DFT results

CaF2-type Ga₂Pt by RPBE -> density of states N(E) averaged over approximately E_F ± 0.2 eV 0.435 states/eV per atom, mean magnitude of the group velocity on the Fermi surface 9.430 10⁵ m/s, polycrystalline shear modulus in the Voigt-Reuss-Hill approximation 21.74 GPa, E_VRH 60.76 GPa, elastic tensor component C11 120.1 GPa, elastic tensor component C12 88.48 GPa
WNb₂CN₂ (P6̄m2) by PBEsol+SOC -> density of states N(E) averaged over approximately E_F ± 0.2 eV 0.274 states/eV per atom
PdCu₂H₂ (I4/mmm), cell parameters taken from Li₂PdH₂ by PBEsol -> density of states N(E) averaged over approximately E_F ± 0.2 eV 0.251 states/eV per atom, Drude ħω_p (rms average over x, y and z) 4.678 eV, Drude plasma frequency for light polarized in the basal plane 5.130 eV, free-carrier plasma energy in the c direction 3.607 eV, direction-averaged resistivity scaling figure of merit (ρ_0λ) 14.38 10⁻¹⁶ Ω m², resistivity–mean free path product in the basal plane 11.28 10⁻¹⁶ Ω m²
Al₂NiRu (Fm3̄m) by PBEsol -> density of states N(E) averaged over approximately E_F ± 0.2 eV 0.403 states/eV per atom, mean magnitude of the group velocity on the Fermi surface 4.492 10⁵ m/s, polycrystalline shear modulus in the Voigt-Reuss-Hill approximation 92.58 GPa, E_VRH 239.9 GPa, elastic tensor component C11 275.8 GPa, elastic tensor component C12 155.9 GPa
VSb₂ (I4/mcm), cell parameters taken from TiSb₂ by r²SCAN -> density of states N(E) averaged over approximately E_F ± 0.2 eV 0.671 states/eV per atom, spin polarization ratio near the Fermi energy 55.45 %, largest atomic spin magnetic moment 1.105 Bohr magnetons
TiIrAl (I4mm) by PBE -> density of states N(E) averaged over approximately E_F ± 0.2 eV 0.879 states/eV per atom, mean magnitude of the group velocity on the Fermi surface 2.313 10⁵ m/s
Ti₂Co (Fm3̄m) by r²SCAN -> density of states N(E) averaged over approximately E_F ± 0.2 eV 0.885 states/eV per atom, mean magnitude of the group velocity on the Fermi surface 3.376 10⁵ m/s
Pd, [110], [001] shear strain component = +2.25% by AM05 -> density of states N(E) averaged over approximately E_F ± 0.2 eV 2.100 states/eV per atom, mean magnitude of the group velocity on the Fermi surface 2.977 10⁵ m/s, Drude ħω_p (rms average over x, y and z) 7.530 eV, direction-averaged resistivity scaling figure of merit (ρ_0λ) 4.021 10⁻¹⁶ Ω m², E_strain 1.712 meV atom⁻¹, τ_shear 1.766 GPa; vs measured: unstrained Pd (Fm-3m): plasma energy = 5.67 eV (from infrared Drude fit, optical)
RhPtAl2 (P4/mmm) by SCAN -> density of states N(E) averaged over approximately E_F ± 0.2 eV 0.388 states/eV per atom, mean magnitude of the group velocity on the Fermi surface 6.378 10⁵ m/s
CuIr₂W (P4/mmm) by r²SCAN -> density of states N(E) averaged over approximately E_F ± 0.2 eV 0.744 states/eV per atom, mean magnitude of the group velocity on the Fermi surface 5.501 10⁵ m/s, polycrystalline shear modulus in the Voigt-Reuss-Hill approximation 134.0 GPa, E_VRH 347.1 GPa, elastic tensor component C11 516.5 GPa, elastic tensor component C12 133.1 GPa
hcp Y, +1.5% (0001) biaxial strain, out-of-plane dimension fixed by r²SCAN -> density of states N(E) averaged over approximately E_F ± 0.2 eV 1.869 states/eV per atom, mean magnitude of the group velocity on the Fermi surface 2.827 10⁵ m/s, Drude ħω_p (rms average over x, y and z) 3.824 eV, Drude plasma frequency for light polarized in the basal plane 3.135 eV, free-carrier plasma energy in the c direction 4.922 eV, direction-averaged resistivity scaling figure of merit (ρ_0λ) 11.16 10⁻¹⁶ Ω m²
YB₂C₂ (P4/mbm) by r²SCAN -> density of states N(E) averaged over approximately E_F ± 0.2 eV 0.174 states/eV per atom
Al₃Cu₂ (P3̄m1) by PBEsol -> density of states N(E) averaged over approximately E_F ± 0.2 eV 0.246 states/eV per atom, Drude ħω_p (rms average over x, y and z) 6.171 eV, Drude plasma frequency for light polarized in the basal plane 6.371 eV, free-carrier plasma energy in the c direction 5.751 eV, direction-averaged resistivity scaling figure of merit (ρ_0λ) 13.05 10⁻¹⁶ Ω m², resistivity–mean free path product in the basal plane 12.47 10⁻¹⁶ Ω m²
α-Ta2C (P-3m1) by PBE -> density of states N(E) averaged over approximately E_F ± 0.2 eV 0.240 states/eV per atom
cubic TiC by PBE -> density of states N(E) averaged over approximately E_F ± 0.2 eV 0.147 states/eV per atom, Drude ħω_p (rms average over x, y and z) 3.605 eV, direction-averaged resistivity scaling figure of merit (ρ_0λ) 23.41 10⁻¹⁶ Ω m²
V₂Ta Laves phase (Fd3̄m) by PBE -> density of states N(E) averaged over approximately E_F ± 0.2 eV 1.296 states/eV per atom
Ga₂AgTi (P6̄m2) by r²SCAN -> density of states N(E) averaged over approximately E_F ± 0.2 eV 0.517 states/eV per atom, mean magnitude of the group velocity on the Fermi surface 3.902 10⁵ m/s, polycrystalline shear modulus in the Voigt-Reuss-Hill approximation 57.10 GPa, E_VRH 145.8 GPa, elastic tensor component C11 168.2 GPa, elastic tensor component C12 65.88 GPa
SbAl₃As₄ (P4̄3m) by PBEsol -> density of states N(E) averaged over approximately E_F ± 0.2 eV 0.271 states/eV per atom
AlB2-type LuB2 (P6/mmm) by r²SCAN -> density of states N(E) averaged over approximately E_F ± 0.2 eV 0.261 states/eV per atom, mean magnitude of the group velocity on the Fermi surface 7.282 10⁵ m/s, polycrystalline shear modulus in the Voigt-Reuss-Hill approximation 183.1 GPa, E_VRH 411.6 GPa, elastic tensor component C11 442.3 GPa, elastic tensor component C12 45.20 GPa
PdW₂B₂ (Immm) by LDA -> density of states N(E) averaged over approximately E_F ± 0.2 eV 0.317 states/eV per atom
LaIrSi3 (I4mm), +2% biaxial strain in the (001) plane, other dimensions held by PBEsol -> density of states N(E) averaged over approximately E_F ± 0.2 eV 0.336 states/eV per atom, Drude ħω_p (rms average over x, y and z) 3.865 eV, Drude plasma frequency for light polarized in the basal plane 3.846 eV, free-carrier plasma energy in the c direction 3.905 eV, direction-averaged resistivity scaling figure of merit (ρ_0λ) 19.39 10⁻¹⁶ Ω m², resistivity–mean free path product in the basal plane 20.11 10⁻¹⁶ Ω m²
A15 V3Si (Pm-3n), at 3 GPa by PBEsol -> density of states N(E) averaged over approximately E_F ± 0.2 eV 1.470 states/eV per atom
V (Im-3m) by MS2 -> density of states N(E) averaged over approximately E_F ± 0.2 eV 1.756 states/eV per atom, mean magnitude of the group velocity on the Fermi surface 3.995 10⁵ m/s, polycrystalline shear modulus in the Voigt-Reuss-Hill approximation 29.63 GPa, E_VRH 85.02 GPa, elastic tensor component C11 296.9 GPa, elastic tensor component C12 176.1 GPa; vs measured: shear modulus = 46.7 GPa (A2), Young's modulus = 128 GPa (bcc, 298 K), C11 = 228 GPa (single crystal, 298 K, adiabatic), C12 = 119 GPa (single crystal, 300 K)
IrNb₃ (Pm3̄n) by PBE -> density of states N(E) averaged over approximately E_F ± 0.2 eV 0.660 states/eV per atom
Zr3Al (Pm-3m), at 8 GPa by PBEsol -> density of states N(E) averaged over approximately E_F ± 0.2 eV 0.668 states/eV per atom, mean magnitude of the group velocity on the Fermi surface 3.769 10⁵ m/s, Drude ħω_p (rms average over x, y and z) 4.090 eV, direction-averaged resistivity scaling figure of merit (ρ_0λ) 13.61 10⁻¹⁶ Ω m²
bcc Rb, ε_biax = +2.4% in the (111) plane by vdW-DF-cx -> density of states N(E) averaged over approximately E_F ± 0.2 eV 0.754 states/eV per atom, mean magnitude of the group velocity on the Fermi surface 8.166 10⁵ m/s, Drude ħω_p (rms average over x, y and z) 4.335 eV, Drude plasma frequency for light polarized in the basal plane 4.335 eV, free-carrier plasma energy in the c direction 4.335 eV, direction-averaged resistivity scaling figure of merit (ρ_0λ) 22.29 10⁻¹⁶ Ω m²; vs measured: unstrained Rb (Im-3m): plasma energy = 3.65 eV (from optical plasma edge, core polarisation neglected)
rock-salt TiN (Fm-3m), +1% uniaxial strain along [111] by r²SCAN -> density of states N(E) averaged over approximately E_F ± 0.2 eV 0.412 states/eV per atom, mean magnitude of the group velocity on the Fermi surface 7.201 10⁵ m/s, Drude ħω_p (rms average over x, y and z) 7.817 eV, Drude plasma frequency for light polarized in the basal plane 7.867 eV, free-carrier plasma energy in the c direction 7.718 eV, direction-averaged resistivity scaling figure of merit (ρ_0λ) 6.022 10⁻¹⁶ Ω m²; vs measured: unstrained TiN (Fm-3m): plasma energy = 7 eV
Pt₂Li (Fd3̄m) by WC (remark: doubtful) -> density of states N(E) averaged over approximately E_F ± 0.2 eV 0.387 states/eV per atom
Cu₂SrSb₂ (P3̄m1) by r²SCAN -> density of states N(E) averaged over approximately E_F ± 0.2 eV 0.454 states/eV per atom
fluorite-type LaH₂, ε_biax = -1% in the (001) plane by WC -> density of states N(E) averaged over approximately E_F ± 0.2 eV 0.316 states/eV per atom, mean magnitude of the group velocity on the Fermi surface 5.098 10⁵ m/s
NaZnGe (P4/nmm), on the lattice of NaAlGe by PBE -> density of states N(E) averaged over approximately E_F ± 0.2 eV 0.400 states/eV per atom
MoSiC₂ (R3m) by PBE -> density of states N(E) averaged over approximately E_F ± 0.2 eV 0.389 states/eV per atom, mean magnitude of the group velocity on the Fermi surface 3.072 10⁵ m/s